| compound | symmetry | system | theory | result |
|---|---|---|---|---|
| rutile (titanium dioxide) | - | light: sun, lifetime: 1, gap: HSE06, bands: semilocal | AMSET (on r2SCAN+U's bands) | electron mobility in the cell 70.8 cm²/Vs; hole drift mobility in the PV cell 38.8 cm²/Vs |
| NP2V5 | Pbam, No. 55 | - | r²SCAN | E_f -0.98 eV atom⁻¹ |
| Ni2FeSbO6 | R3 | - | r2SCAN+U | volume 10.5 Å³/atom |
| ZrAl3-type MnPd3 | - | - | r²SCAN | incompressibility 162 GPa |